Simulation summary

Crystal & System & Method & Remark & Result \\
\hline
phosphorus–argon neutral-atom pair in isolation & lowest-energy spin-unrestricted solution found & scalar-relativistic r2SCAN & - & net number of unpaired spins (0.45 Å apart) 1; net number of unpaired spins (0.5 Å apart) 1; net number of unpaired spins (0.6 Å apart) 1; net number of unpaired spins (0.7 Å apart) 1; net number of unpaired spins (0.8 Å apart) 3; net number of unpaired spins (0.9 Å apart) 3 \\
chlorine–molybdenum neutral-atom pair in isolation & lowest-energy spin-unrestricted solution found & scalar-relativistic r2SCAN & - & net number of unpaired spins (0.6 Å apart) 3; net number of unpaired spins (0.7 Å apart) 1; net number of unpaired spins (0.8 Å apart) 3; net number of unpaired spins (0.9 Å apart) 3; net number of unpaired spins (1 Å apart) 1; net number of unpaired spins (1.1 Å apart) 1 \\
copper–silver neutral-atom pair in isolation & lowest-energy spin-unrestricted solution found & scalar-relativistic r2SCAN & - & net number of unpaired spins (0.35 Å apart) 2; net number of unpaired spins (0.4 Å apart) 2; net number of unpaired spins (0.45 Å apart) 2; net number of unpaired spins (0.5 Å apart) 0.00; net number of unpaired spins (0.6 Å apart) 0.00; net number of unpaired spins (0.7 Å apart) 0.00 \\
neon–yttrium neutral-atom pair in isolation & lowest-energy spin-unrestricted solution found & scalar-relativistic CCSD(T) & less sure, as one determinant describes the pair poorly; unlike r2SCAN's & net number of unpaired spins (0.9 Å apart) 1 \\
oxygen–thallium neutral-atom pair in isolation & lowest-energy spin-unrestricted solution found & scalar-relativistic r2SCAN & - & net number of unpaired spins (0.2 Å apart) 1; net number of unpaired spins (0.25 Å apart) 1; net number of unpaired spins (0.3 Å apart) 1; net number of unpaired spins (0.35 Å apart) 1; net number of unpaired spins (0.4 Å apart) 1; net number of unpaired spins (0.45 Å apart) 1 \\
manganese–yttrium neutral-atom pair in isolation & lowest-energy spin-unrestricted solution found & scalar-relativistic Hartree-Fock & unlike r2SCAN's & net number of unpaired spins (1.4 Å apart) 2; net number of unpaired spins (1.6 Å apart) 4; net number of unpaired spins (1.8 Å apart) 4; net number of unpaired spins (2 Å apart) 4; net number of unpaired spins (2.2 Å apart) 4 \\
an isolated pair of neutral Li atoms & lowest electronic state found, spin-unrestricted & scalar-relativistic r2SCAN & - & net number of unpaired spins (2 Å apart) 0.00; net number of unpaired spins (2.2 Å apart) 0.00 \\
bromine–tantalum neutral-atom pair in isolation & lowest-energy spin-unrestricted solution found & scalar-relativistic Hartree-Fock & unlike r2SCAN's & net number of unpaired spins (1.6 Å apart) 2; net number of unpaired spins (1.8 Å apart) 4 \\
an isolated pair of neutral Rh and Sb atoms & lowest electronic state found, spin-unrestricted & scalar-relativistic r2SCAN & - & net number of unpaired spins (1.6 Å apart) 0.00; net number of unpaired spins (1.8 Å apart) 0.00; net number of unpaired spins (2 Å apart) 0.00; net number of unpaired spins (2.2 Å apart) 0.00 \\
argon–arsenic neutral-atom pair in isolation & lowest-energy spin-unrestricted solution found & scalar-relativistic MP2 & unlike r2SCAN's & net number of unpaired spins (0.8 Å apart) 1 \\
hafnium–gold neutral-atom pair in isolation & lowest-energy spin-unrestricted solution found & scalar-relativistic MP2 & unlike r2SCAN's & net number of unpaired spins (0.45 Å apart) 1 \\
boron–vanadium neutral-atom pair in isolation & lowest-energy spin-unrestricted solution found & scalar-relativistic CCSD(T) & unlike r2SCAN's & net number of unpaired spins (0.4 Å apart) 2; net number of unpaired spins (0.45 Å apart) 2; net number of unpaired spins (0.5 Å apart) 2; net number of unpaired spins (0.6 Å apart) 2; net number of unpaired spins (0.7 Å apart) 2; net number of unpaired spins (0.8 Å apart) 2 \\